Simulation summary

[r²SCAN+rVV10] rhombohedral BFO: largest spin moment on one atom = 3.874 μB [measured: ordered moment = 3.8 μB (for Fe, approximate)]
[sX-LDA] Pb4F7I (Cmcm), neutral Pb monovacancy (VPb) (4-fold site), 24-site supercell (remark: doubtful: the moment doesn't fit the electron count, so bands are partly filled on this k-mesh): calculated widest gap near the Fermi level = 4.100 eV, calculated gap between filled and empty levels = 0.000 eV, net spin moment of the cell = 0.501 μB, largest spin moment on one atom = 0.259 μB
[PBEsol] ZnSc3N (Imma), Mo-on-Sc substitution (MoSc) (13-fold site), 16.7% Mo-doped: lattice constant a = 6.093 Å, lattice constant b = 8.405 Å, lattice constant c = 6.112 Å, mean distance from the doped site to its 2 nearest neighbours = 2.116 Å, change in volume per atom = -4.189 %
[WC] mitrofanovite Pt3Te4 (R-3m): density of states within about 0.4 eV of the Fermi level = 0.344 states/eV per atom